Calculated properties

Li2CaGeO4 (I-42m, #121), V_Ge; r2SCAN with HSE06 band edges (remark: further charges may be stable); (0/2−) CTL above the VBM 3.09 eV; (0/2−) CTL below the CBM 3.08 eV; (2−/3−) CTL above the VBM 3.42 eV; (2−/3−) CTL below the CBM 2.76 eV; (3−/4−) CTL above the VBM 3.85 eV; (3−/4−) CTL below the CBM 2.33 eV
CaSc2O4 (Fd-3m, #227), V_Ca; r2SCAN with HSE06 band edges; (4+/3+) CTL above the VBM 0.86 eV; (4+/3+) CTL below the CBM 4.71 eV; (−/2−) CTL above the VBM 1.64 eV; (−/2−) CTL below the CBM 3.93 eV
zinc-blende ZnS (F-43m), Zn vacancy; r²SCAN; (0/2−) CTL above the VBM 0.44 eV
brannerite-type ZnV2O6 (C2/m), Mo on V's site; HSE (remark: further charges may be stable); (+/0) CTL above the VBM 2.86 eV; (+/0) CTL below the CBM 1.13 eV